DFT results

- Ca3ZnAl4O10 (Pca2_1, No. 29): DFT-r2SCAN static dielectric constant 9